DFT results

Crystal	Symmetry	Case	Method	Remark	Result
(110) intermetallic MgHf4Zn surface	P4/mmm	8.9 Å thick layer	HSE06	-	electronic DOS in a window of about ±0.2 eV centered on the Fermi energy 0.716 states/eV per atom
CN	Pnnm	-	DD-PBE0	-	theoretical largest eigenvalue gap in the neighborhood of the Fermi level 5.524 eV; theoretical energy of the lowest unoccupied state relative to the highest occupied state 5.524 eV
CrIrGa2	Fm-3m	-	PBEsol	-	lattice parameter a 6.027 Å; calculated density 11.64 g cm⁻³; average nearest-neighbor distance ⟨d_NN⟩ 2.610 Å; separation of the closest pair of atoms 2.610 Å
intermetallic FrZnBi	P-6m2	-	PET-MAD-S 1.6 (machine-learned potential)	without LO-TO splitting	ω_max(Γ) 166 1/cm
Zn2Si2PAs3	C2	Ga substituting for Si, 1 in 12	r2SCAN	-	lattice parameter a 12.13 Å; b-axis lattice constant 5.555 Å; c 5.547 Å; average of the 4 shortest interatomic distances from the doping site 2.407 Å; ΔV/V (per-atom volumes) 0.367 %
iron niobium sulfide (FeNb2S6)	C2/m	two-dimensional crystal, 2 monolayers	r²SCAN+rVV10	-	average nearest-neighbor distance ⟨d_NN⟩ 2.353 Å; thickness excluding van der Waals radii 9.585 Å; avg. interlayer spacing 5.981 Å
Ag2H2F5	Immm	-	PBEsol	-	softest optical mode frequency at q = 0 (negative if unstable) -35.08 1/cm
magnesium platinum boride (Mg2Pt6B)	P4/mmm	neutral point defect O(i), 36-atom supercell	r2SCAN	-	largest atomic shift in the host crystal 0.421 Å
Cd3Hg4STe6	Cm	-	PBEsol	-	enthalpy of formation -0.3 eV per atom
Ca2CdAsSb	Cmc21	-	PBEsol	-	cell volume per atom 27 A^3/atom
CaGeO3 wollastonite	-	point defect Cu(Ge) (site 2 of 3), 1-in-6 replacement	HSE06	-	lattice parameter a 7.338 Å; b-axis lattice constant 7.584 Å; c 8.171 Å; average of the 4 shortest interatomic distances from the doping site 1.808 Å; ΔV/V (per-atom volumes) 0.546 %
(001) LiGaSi2O6 clinopyroxene surface	C2/c	5.0 Å thick layer	r2SCAN	-	VBM depth below vacuum 6.5 eV
Y4Al2O	-	(100) film, about 11 Å thick (on the ordered crystal's own axes), with In for the outermost Y	HSE12s	-	theoretical E_g 0.0 eV
Ag2Cu3	P4/nmm	(110) surface, 8.1 Å film	PBEsol	-	vacuum work function 4.7 eV
Sn2GeSe3	P3m1	neutral point defect V(Ge), 24-atom supercell	HSE06	-	theoretical energy of the lowest unoccupied state relative to the highest occupied state 0.000 eV
MgAu3Cu	C2/c	neutral Au-on-Mg antisite, 30-atom cell	r2SCAN	-	avg. 1NN radial relaxation around the defect (+ outward, − inward) 0.031 Å; largest atomic shift in the host crystal 0.105 Å
(10-11) intermetallic Au2Sn3 surface	R-3c	5.9 Å thick layer	HSEsol+SOC	-	vacuum work function 4.4 eV
LiAg3Cl4	I-42m	(100) surface, 11.6 Å film	WC	-	theoretical E_g (direct) 2.284 eV
MgGa2Al2	I4/mmm	-	PET-OMat-S (machine-learned potential)	-	bulk modulus B 57 GPa
iron cobalt germanide (Fe12CoGe3)	Pm-3m	neutral point defect Co(Ge), 32-atom supercell	PBEsol+DMFT	-	largest long-lived d-shell local moment in the paramagnetic state 2.189 Bohr magnetons; maximum short-time (τ = 0) d-shell moment 2.514 Bohr magnetons
(11-20) Cd2Hg2STe3 surface	R3m	4.5 Å thick layer	HSEsol	doubtful: it includes the strain energy of another functional's geometry	surface formation energy 0.2 J m⁻²
corundum-type In2S3	-	point defect Au(In), 1-in-12 replacement	HSE06	doubtful: it includes the strain energy of another functional's geometry	ΔE_sub 2.9 eV
scandium platinum arsenide (Sc2Pt8As)	P4/mmm	point defect P(As), 1-in-4 replacement	HSE06	doubtful: it includes the strain energy of another functional's geometry	ΔE_sub -0.6 eV
intermetallic YPtSn	P31m	point defect Ta(Y), 1-in-9 replacement	PBEsol	-	electronic DOS in a window of about ±0.4 eV centered on the Fermi energy 0.341 states/eV per atom
LuAgSn	-	(10-10) film, about 8 Å thick, with Li for the outermost Ag	HSE06	-	electronic DOS in a window of about ±0.2 eV centered on the Fermi energy 0.487 states/eV per atom
Pb5S2I6	C2/m	two-dimensional crystal, 3 monolayers	rVV10	-	conduction band minimum below the vacuum level 4.2 eV
lanthanum cobalt nickel nitride (La2CoNiN)	P4/mmm	-	r2SCAN	-	electronic DOS in a window of about ±0.4 eV centered on the Fermi energy 0.614 states/eV per atom
manganese vanadium tin selenide (MnVSn2Se8)	P-1	-	rVV10	not the ground state; doubtful: it relaxed to a cell whose proportions differ from the given one's by over 8%	theoretical E_g 0.0 eV
6R-TaS2	R3m	point defect Ni(Ta) (site 2 of 2), 1-in-8 replacement	MACE-MPA-0 (machine-learned potential)	doubtful: it includes the strain energy of another functional's geometry	ΔE_sub 3.5 eV
intermetallic WFe2Ni	P4/mmm	point defect Co(Fe), 1-in-16 replacement	r2SCAN	doubtful	lattice parameter a 3.609 Å; c 3.645 Å; average of the 12 shortest interatomic distances from the doping site 2.561 Å; ΔV/V (per-atom volumes) 0.114 %
L21 MnCo2Al	-	point defect Ti(Mn), 1-in-8 replacement	r2SCAN	doubtful	ΔE_sub -1.1 eV
LaIrAl2	Cmcm	(001) surface, 14.6 Å film	r2SCAN	-	surface formation energy 1.4 J m⁻²